First-principles data

With RPBE//r²SCAN+rVV10, we obtain for the etch step (*Si)2Si(OH)2 + H2O(g) + H2O(g) → (*Si)Si(OH)3 + *SiH + H2O(g) (H2O breaking the Si-Si back bond, with a second H2O as the proton's relay; once the site has reacted with 1 H2O) on Si(100)-(2×1) slab fully H-capped at the dimers, one H per dimer atom (1.18 nm² cell) (remark: not checked against measurements) a combined adsorption energy of the two reactant molecules before reaction (negative = exothermic) of -0.42 eV, an overall reaction energy, separated reactants to separated products of -0.29 eV, an energy of reaction from the isolated reactants to the adsorbed products, without desorption of -0.21 eV and an energy to desorb the gaseous product of -0.08 eV.
With r²SCAN+rVV10, we obtain for atomic O adsorbed on GaN(0001), with three Cl for every four top Ga atoms (coverage 0.95 per nm²) (remark: the slab has an unscreened polarization field; a bond of the surface opens) a Bader net charge on the adsorbed molecule or its fragments of -0.81 e, a vacuum level shift upon adsorption of 0.08 eV and an absolute net spin population of the adsorbate from Hirshfeld analysis of 0.00 Bohr magnetons.
Calculations on Fe at an interstitial site in C [Fd-3m, No. 227] (charge +1, 1 unpaired electron, no free-carrier scattering) with HSE06 (partly with r²SCAN force constants) + T-matrix and Boltzmann transport (remark: the same calculation in r2SCAN missed its lab check on dopants that give free carriers; leaves out scattering by the defect's spin or reorientation; from a small supercell, whose images affect the defect strongly) yield a defect concentration for a 10% reduction in lattice thermal conductivity at 300 K of 7.3e+17 cm^-3 and a defect concentration for a 50% reduction in lattice thermal conductivity at 300 K of 9.4e+18 cm^-3.
Calculations on an O atom (bonded to C and Nb; one of 5 alike) of intact adsorbed Nb(OEt)5 on α-cristobalite SiO2(101) with 4.9 single silanols per nm² (coverage 0.61 per nm²) with HSE06 ΔSCF on r²SCAN+rVV10 geometries (remark: not checked against measurements) yield a core-level O 1s binding-energy shift (relative to O bonded to C and Nb in gaseous Nb(OEt)5) of -0.34 eV.
Calculations on gaseous MoO (name: molybdenum monoxide) with ωB97M-V//ωB97X-D3(BJ) yield a Mo 4d weight in the hole orbital created by vertical ionization of 54 %, an O 2p weight in the hole orbital created by vertical ionization of 33 %, a residual weight of the vertically ionized orbital after projecting out the occupied free-atom shells of 13 % and an RMS radius of the orbital vacated by vertical ionization of 1.5 Å.
With one-shot HSE06 on r²SCAN+rVV10 orbitals and geometries, we obtain for a free-standing (100) film of 6 cation layers cut from monoclinic (P21/c) HfO2 (with 1 × (3 O replaced by 2 N) on each face per 27 Å² cell) (remark: not checked against measurements; the k-mesh can miss a band edge) an IE (higher-E_vac face) of 6.15 eV, a lower of the two faces' vacuum levels minus the valence band edge energy of 6.04 eV, an electron affinity (EA) at the higher-vacuum-level face of 2.59 eV, an electron affinity (E_vac − E_C), lower-E_vac surface of 2.48 eV and a calculated electronic band gap (counting any surface states) of 3.56 eV.
Calculations on Sn on In's site next to a vacancy of Zn in InGaZnO4 [P2/m] (Ga and Zn ordered in rows, charge 0, spin 1/2, on the In site with 6 O at a mean 2.19 Å, about C1 symmetry, nucleus: In with 6 O at 2.13 to 2.24 Å, 3.3 Å from the atom with the most spin) with r²SCAN on HSE06 geometries (remark: this charge is never the stable one; the isotropic part lacks core polarization) yield an indium-115 isotropic HFC constant of -7.42 MHz and a ¹¹⁵In anisotropic HF coupling A_aniso (A∥ = A_iso + 2A_aniso) of 0.14 MHz.
Calculations on an isolated pair of neutral Pd atoms (lowest electronic state found, relative to the separate atoms) with scalar-relativistic r²SCAN (remark: not checked against measurements) yield an interatomic potential energy U(r) at r = 2.4 Å of -1.502 eV.